Calculated properties

Within r²SCAN+rVV10, Pt_Hf in CdI2-type HfS2 is found to have a Q_Bader(Pt), q = 0 of 0.54 e, a Q_Bader(Pt), q = -1 of 0.47 e and a Q_Bader(Pt), q = -2 of 0.30 e.
Within r²SCAN, Pt_Ge in argutite (GeO2) is found to have a Q_Bader(Pt), q = +2 of 1.93 e, a Q_Bader(Pt), q = +1 of 1.93 e and a Q_Bader(Pt), q = 0 of 1.76 e.